Computed values

PBE+D3(BJ) gives the (100) surface of GeSiO4 (Pmn21) (7.0 Å film) (remark: doubtful: it includes the strain energy of another functional's geometry) a surface energy of 2.59 J/m2.